Calculated properties

Calculations on LiNiNbO4 in P4322 with r2SCAN+U yield a free path beyond which half of the heat is carried at 300 K by the Boltzmann equation in r2SCAN+U of 39.2 nm, a share of the heat-carrying phonons' scattering that is by four-phonon collisions at 300 K by the Boltzmann equation in r2SCAN+U of 5.4 % and a rise in the lattice thermal conductivity in r2SCAN+U at 300 K with one isotope of each element of 0.52 %.
Calculations on hausmannite (Mn3O4) with r2SCAN+U yield a free path beyond which half of the heat is carried at 300 K by the Boltzmann equation in r2SCAN+U of 59.2 nm, a share of the heat-carrying phonons' scattering that is by four-phonon collisions at 300 K by the Boltzmann equation in r2SCAN+U of 5.0 % and a rise in the lattice thermal conductivity in r2SCAN+U at 300 K with one isotope of each element of 0.1 %.